First-principles data

According to rev-vdW-DF2, the reaction Ni(EtCp)2* → Ni(EtCp)* + (EtCp)* on Al-terminated Ni2Al3(10-11) (remark: DFT didn't follow the whole path; the saddle is mainly another motion than the bond's breaking) has a Ni-C bond length in the transition state (breaking bond) of 2.20 Å, a TS imaginary mode frequency with a frozen slab (absolute value) of 65 cm^-1, a net charge on the adsorbate at the saddle point (Bader partitioning) of -1.90 e and a zero-point energy correction to the forward activation energy of -0.14 eV.